Computed values

DFT (PBE) predicts that the (010) surface of BiSbO4 (space group Cmmm) (14.9 Å film) has an average nearest-neighbor distance ⟨d_NN⟩ of 2.068 Å, a geometric slab thickness excluding atomic radii of 13.36 Å and a minimum interatomic distance of 1.977 Å.